First-principles data

DFT-r2SCAN predicts that IrLaO4 [P21/c] has a shortest distance between two atoms of 1.928 Å.
DFT-r2SCAN gives CoNi2Sn4 [C2/m] a shortest distance between two atoms of 2.508 Å.
DFT-HSE06 predicts that ordered Mg0.25Zn0.75S0.25Se0.75 [Cm] has a shortest distance between two atoms of 2.361 Å.
DFT-PBEsol predicts that ordered Mg0.5Hg0.5S [Cm] has a shortest distance between two atoms of 2.390 Å.
DFT-r2SCAN predicts that CdZn2S3 [Cc] has a shortest distance between two atoms of 2.324 Å.
DFT-r2SCAN predicts that ZnPdLa2 [P21/m] has a shortest distance between two atoms of 2.823 Å.
DFT-r2SCAN gives Al2PdPt8 [C2/m] a shortest distance between two atoms of 2.588 Å.
DFT-r2SCAN gives CrCoP2 [P21/m] a shortest distance between two atoms of 2.232 Å.